Within DFT-PBEsol, cubic TiHfYKO$_{6}$ (F$\bar{4}$3m) (under an applied pressure of 4 GPa) is found to have an atomic volume of 12.2 Å³/atom.
orthorhombic In$_{2}$NaBr$_{3}$ (Immm) (Immm ordering) was studied in DFT-PBEsol (remark: doubtful: it relaxed to a cell whose proportions differ from the given one's by over 8%), where its atomic volume equals 31.6 Å³/atom.